Calculated properties

Cd₃S₂Se (space group P3m1), P = 3 GPa; DFT-PBEsol; volume 25 Å³/atom